DFT results

According to r²SCAN, a N<sub>i</sub> center in cubic molybdenum (Mo) in Im-3m, No. 229 (supercell, N<sub>sites</sub> = 108) has a largest eigenvalue of the elastic dipole tensor of 27.5 eV.